Simulation summary

Compound	Symmetry	Case	Method	Remark	Result
MgZr2Al	P4/mmm	neutral Al vacancy, 36-atom cell	LDA	-	electronic density of states near the Fermi level (within about 0.4 eV) 0.851 states/eV per atom
WS2	R-3m	-	GFN1-xTB (tight binding)	-	electronic density of states near the Fermi level (within about 0.4 eV) 0.429 states/eV per atom
YbCu2	P63/mmc	neutral Cu vacancy (site 1 of 2), 36-atom cell	PBEsol	doubtful: the average over energy may be far from the value at the Fermi level itself, and can even change the other way	electronic density of states near the Fermi level (within about 0.4 eV) 2.978 states/eV per atom
monoclinic CdNa6Ge2	C2/m	-	LDA	-	electronic density of states near the Fermi level (within about 0.4 eV) 0.199 states/eV per atom
4Hb-tantalum(IV) selenide	-	Na_Ta (site 2 of 2), 6.25% Na doping	r2SCAN+rVV10	doubtful: the cells may differ in a second way, such as a distortion that only some of them made, so their differences needn't come from the stated change	electronic density of states near the Fermi level (within about 0.4 eV) 0.480 states/eV per atom
monoclinic Ni11YSi	C2/m	neutral V_Ni (next to 8 Ni and 2 Si), periodic cell with 26 atoms	HSE06	-	electronic density of states near the Fermi level (within about 0.4 eV) 0.307 states/eV per atom; spin polarization around the Fermi energy -9.85 %; total spin moment m_s of the cell 14.44 μB; highest spin magnetic moment among all atomic sites 1.033 μB
tetragonal Pd3La2MgAs4	P-4m2	neutral V_La, periodic cell with 40 atoms	LDA	-	electronic density of states near the Fermi level (within about 0.4 eV) 0.374 states/eV per atom
rhombohedral Hf6C5	R-3m	neutral V_Hf (site 1 of 3), periodic cell with 33 atoms	r2SCAN	-	electronic density of states near the Fermi level (within about 0.4 eV) 0.318 states/eV per atom
trigonal Sn2AuNi2	P3m1	-	HSE06	-	electronic density of states near the Fermi level (within about 0.4 eV) 0.284 states/eV per atom
rhombohedral CuLa2Si	R3m	-	HISS	-	electronic density of states near the Fermi level (within about 0.4 eV) 0.542 states/eV per atom
CaScSb	P4/nmm	-	HSE12s	-	electronic density of states near the Fermi level (within about 0.4 eV) 0.529 states/eV per atom
Zr3Ti2TaN6	C2/m	O substituting for N (site 2 of 2), 1 in 18	SG4	-	electronic density of states near the Fermi level (within about 0.4 eV) 0.393 states/eV per atom
hexagonal Pd3Pt	P-6m2	-	mBEEF	-	electronic density of states near the Fermi level (within about 0.4 eV) 1.649 states/eV per atom
tetragonal CoIrSr2Si2	P-4m2	Ru_Ir, 1-in-4 replacement	LDA	-	electronic density of states near the Fermi level (within about 0.4 eV) 0.573 states/eV per atom
hexagonal Rh6SrSb3As	P-6m2	Ni_Rh (11-fold site), 1-in-18 replacement	HISS	-	electronic density of states near the Fermi level (within about 0.4 eV) 0.321 states/eV per atom
trigonal BaSbAs	P3m1	Si_As, 1-in-9 replacement	HSE06	-	electronic density of states near the Fermi level (within about 0.4 eV) 0.280 states/eV per atom